DFT results

Y₃LaO₆ (C2); r2SCAN; rms displacement at 298 K (La, a): 0.066 Å; rms displacement at 298 K (La, b): 0.067 Å; rms displacement at 298 K (La, c): 0.067 Å; rms displacement at 298 K (Y, a): 0.066 Å; rms displacement at 298 K (Y, b): 0.065 Å; rms displacement at 298 K (Y, c): 0.066 Å
Th3Ge2 (P4/mbm); r2SCAN; rms displacement at 298 K (Th, c): 0.088 Å; rms displacement at 298 K (Th, perpendicular to c): 0.076 Å; rms displacement at 298 K (Ge, c): 0.083 Å; rms displacement at 298 K (Ge, perpendicular to c): 0.082 Å
ZnMn2F6 (P42/mnm); r2SCAN+U; rms displacement at 298 K (Zn, c): 0.080 Å; rms displacement at 298 K (Zn, perpendicular to c): 0.094 Å; rms displacement at 298 K (Mn, c): 0.083 Å; rms displacement at 298 K (Mn, perpendicular to c): 0.098 Å; rms displacement at 298 K (F, c): 0.101 Å; rms displacement at 298 K (F, perpendicular to c): 0.125 Å
Sr2Cu3O5 (Cmmm); r2SCAN; rms displacement at 298 K (Sr, a): 0.073 Å; rms displacement at 298 K (Sr, b): 0.079 Å; rms displacement at 298 K (Sr, c): 0.076 Å; rms displacement at 298 K (Cu, a): 0.061 Å; rms displacement at 298 K (Cu, b): 0.060 Å; rms displacement at 298 K (Cu, c): 0.096 Å
IrRuInBa₃O₉ (P6₃mc); r2SCAN; rms displacement at 298 K (Ba, c): 0.091 Å; rms displacement at 298 K (Ba, perpendicular to c): 0.083 Å; rms displacement at 298 K (In, c): 0.059 Å; rms displacement at 298 K (In, perpendicular to c): 0.059 Å; rms displacement at 298 K (Ru, c): 0.057 Å; rms displacement at 298 K (Ru, perpendicular to c): 0.058 Å
AgPO3 (P21/c); r2SCAN; rms displacement at 298 K (O, a): 0.125 Å; rms displacement at 298 K (O, b): 0.137 Å; rms displacement at 298 K (O, c): 0.134 Å
Sn₆Fe₆Sc (P6/mmm); r2SCAN; rms displacement at 298 K (Sc, c): 0.113 Å; rms displacement at 298 K (Sc, perpendicular to c): 0.088 Å; rms displacement at 298 K (Fe, c): 0.069 Å; rms displacement at 298 K (Fe, perpendicular to c): 0.078 Å; rms displacement at 298 K (Sn, c): 0.072 Å; rms displacement at 298 K (Sn, perpendicular to c): 0.077 Å
YO(OH) (P21/m); r2SCAN; rms displacement at 298 K (Y, a): 0.069 Å; rms displacement at 298 K (Y, b): 0.064 Å; rms displacement at 298 K (Y, c): 0.065 Å; rms displacement at 298 K (O, a): 0.079 Å; rms displacement at 298 K (O, b): 0.093 Å; rms displacement at 298 K (O, c): 0.081 Å
VCr₃Mg₂S₈ (R3̄m); r2SCAN; rms displacement at 298 K (Mg, c): 0.095 Å; rms displacement at 298 K (Mg, perpendicular to c): 0.094 Å; rms displacement at 298 K (Cr, c): 0.083 Å; rms displacement at 298 K (Cr, perpendicular to c): 0.081 Å; rms displacement at 298 K (V, c): 0.079 Å; rms displacement at 298 K (V, perpendicular to c): 0.091 Å
Cd2Sn2SbP3 (C2); r2SCAN+rVV10; rms displacement at 298 K (Cd, a): 0.131 Å; rms displacement at 298 K (Cd, b): 0.130 Å; rms displacement at 298 K (Cd, c): 0.129 Å; rms displacement at 298 K (Sn, a): 0.101 Å; rms displacement at 298 K (Sn, b): 0.106 Å; rms displacement at 298 K (Sn, c): 0.106 Å
LuCs₂F₅ (C2/m); r2SCAN; rms displacement at 298 K (Cs, a): 0.131 Å; rms displacement at 298 K (Cs, b): 0.141 Å; rms displacement at 298 K (Cs, c): 0.140 Å; rms displacement at 298 K (Lu, a): 0.108 Å; rms displacement at 298 K (Lu, b): 0.099 Å; rms displacement at 298 K (Lu, c): 0.101 Å
Cu₂BiLaO₂S₂ (P4mm); r2SCAN; rms displacement at 298 K (La, c): 0.088 Å; rms displacement at 298 K (La, perpendicular to c): 0.073 Å; rms displacement at 298 K (Bi, c): 0.082 Å; rms displacement at 298 K (Bi, perpendicular to c): 0.086 Å; rms displacement at 298 K (Cu, c): 0.144 Å; rms displacement at 298 K (Cu, perpendicular to c): 0.172 Å
BaSi2As2 (P42mc); r2SCAN+rVV10; rms displacement at 298 K (Ba, c): 0.104 Å; rms displacement at 298 K (Ba, perpendicular to c): 0.112 Å; rms displacement at 298 K (Si, c): 0.085 Å; rms displacement at 298 K (Si, perpendicular to c): 0.086 Å; rms displacement at 298 K (As, c): 0.098 Å; rms displacement at 298 K (As, perpendicular to c): 0.086 Å
Cu₃Cs₄F₁₀ (C2); r2SCAN; rms displacement at 298 K (Cs, a): 0.133 Å; rms displacement at 298 K (Cs, b): 0.137 Å; rms displacement at 298 K (Cs, c): 0.145 Å; rms displacement at 298 K (Cu, a): 0.112 Å; rms displacement at 298 K (Cu, b): 0.114 Å; rms displacement at 298 K (Cu, c): 0.119 Å
NASICON-type CsHf₂P₃O₁₂; r2SCAN; rms displacement at 298 K (Cs, c): 0.078 Å; rms displacement at 298 K (Cs, perpendicular to c): 0.163 Å; rms displacement at 298 K (Hf, c): 0.057 Å; rms displacement at 298 K (Hf, perpendicular to c): 0.065 Å; rms displacement at 298 K (P, c): 0.063 Å; rms displacement at 298 K (P, perpendicular to c): 0.069 Å
Ba4Fe2S4I5 (I4/m); r2SCAN+rVV10; rms displacement at 298 K (Ba, c): 0.120 Å; rms displacement at 298 K (Ba, perpendicular to c): 0.121 Å; rms displacement at 298 K (Fe, c): 0.082 Å; rms displacement at 298 K (Fe, perpendicular to c): 0.108 Å; rms displacement at 298 K (S, c): 0.101 Å; rms displacement at 298 K (S, perpendicular to c): 0.113 Å
GaLa₃O₆ (Cmc2₁); r2SCAN; rms displacement at 298 K (La, a): 0.074 Å; rms displacement at 298 K (La, b): 0.074 Å; rms displacement at 298 K (La, c): 0.072 Å; rms displacement at 298 K (Ga, a): 0.080 Å; rms displacement at 298 K (Ga, b): 0.073 Å; rms displacement at 298 K (Ga, c): 0.064 Å
K₅NaCe₂S₆O₂₄ (C2/m); r2SCAN+U; rms displacement at 298 K (Ce, a): 0.090 Å; rms displacement at 298 K (Ce, b): 0.086 Å; rms displacement at 298 K (Ce, c): 0.087 Å; rms displacement at 298 K (S, a): 0.091 Å; rms displacement at 298 K (S, b): 0.090 Å; rms displacement at 298 K (S, c): 0.101 Å
LaPS4 (I41/acd); r2SCAN+rVV10; rms displacement at 298 K (La, c): 0.093 Å; rms displacement at 298 K (La, perpendicular to c): 0.107 Å; rms displacement at 298 K (P, c): 0.093 Å; rms displacement at 298 K (P, perpendicular to c): 0.103 Å; rms displacement at 298 K (S, c): 0.114 Å; rms displacement at 298 K (S, perpendicular to c): 0.118 Å
GaMn₂Ge (I4mm); r2SCAN; rms displacement at 298 K (Mn, c): 0.083 Å; rms displacement at 298 K (Mn, perpendicular to c): 0.079 Å; rms displacement at 298 K (Ga, c): 0.082 Å; rms displacement at 298 K (Ga, perpendicular to c): 0.090 Å; rms displacement at 298 K (Ge, c): 0.076 Å; rms displacement at 298 K (Ge, perpendicular to c): 0.090 Å
CuBi₂F₁₂ (P1̄); r2SCAN+rVV10; rms displacement at 298 K (Bi, a): 0.108 Å; rms displacement at 298 K (Bi, b): 0.099 Å; rms displacement at 298 K (Bi, c): 0.103 Å; rms displacement at 298 K (Cu, a): 0.110 Å; rms displacement at 298 K (Cu, b): 0.098 Å; rms displacement at 298 K (Cu, c): 0.107 Å
VS₃ (P2₁/m); r2SCAN+rVV10; rms displacement at 298 K (V, a): 0.082 Å; rms displacement at 298 K (V, b): 0.078 Å; rms displacement at 298 K (V, c): 0.075 Å; rms displacement at 298 K (S, a): 0.088 Å; rms displacement at 298 K (S, b): 0.094 Å; rms displacement at 298 K (S, c): 0.105 Å
SnAu₂Cs₂S₄ (Fddd); r2SCAN+rVV10; rms displacement at 298 K (Cs, a): 0.180 Å; rms displacement at 298 K (Cs, b): 0.164 Å; rms displacement at 298 K (Cs, c): 0.158 Å; rms displacement at 298 K (Au, a): 0.126 Å; rms displacement at 298 K (Au, b): 0.150 Å; rms displacement at 298 K (Au, c): 0.150 Å
Ba₃P₃N₇ (P2/c); r2SCAN; rms displacement at 298 K (Ba, a): 0.077 Å; rms displacement at 298 K (Ba, b): 0.087 Å; rms displacement at 298 K (Ba, c): 0.083 Å; rms displacement at 298 K (P, a): 0.060 Å; rms displacement at 298 K (P, b): 0.063 Å; rms displacement at 298 K (P, c): 0.060 Å